DFT results

Crystal & System & Functional & Remark & Smallest-magnitude principal value of the ²⁷Al hyperfine tensor [MHz] & Aluminum-27 A-tensor principal value ranked second by magnitude [MHz] & Aluminum-27 A-tensor principal value with the largest magnitude [MHz] \\
\hline
α-Al$_{2}$O$_{3}$ & N on the O site (N$_{O}$), charge +2, spin 1/2, about C1 symmetry, nucleus: Al with 6 O at 1.84 to 2.04 Å, 2.88 Å from the atom with the most spin & HSE06 & the isotropic part lacks core polarization & 10.9 & 11.7 & 17.5 \\